Simulation summary

Formula; Functional; Remark; Result
a single Pt adatom at an A step (with a square microfacet) of Mg(0001); r2SCAN+rVV10; "this method missed its lab check on barriers; the adatom is metastable, as it's lower once it enters or rearranges the surface; it may sink or react before it hops"; "Ed on the upper terrace (hop mechanism) 0.258 eV; ledge diffusion barrier, hopping at the foot of the step 0.910 eV"
single ruthenium adatom at a close-packed step of V(110); r2SCAN+rVV10; this method missed its lab check on barriers; "Ed on the upper terrace (hop mechanism) 0.311 eV; interlayer hopping barrier Ea, upper step edge → lower terrace 1.860 eV; Schwoebel barrier for hopping over the step edge (descent saddle less terrace saddle) 1.832 eV; step-down diffusion barrier via atomic exchange, relative to the upper-edge site 0.304 eV; ESB for descent by exchange (descent transition state relative to terrace transition state) 0.276 eV"